Simulation summary

With r²SCAN, we obtain for interstitial hydrogen in an amorphous Al2O3 stack between TiN(001) electrodes, enriched by 5.2 O per nm² (in the electrode, 3.2 Å from interface 1, 8.6×10¹³ cm⁻²) (remark: one site in one model) a distance from the H atom to its nearest bonded neighbour, Ti of 1.770 Å and a hydrogen Bader charge of -0.39 e.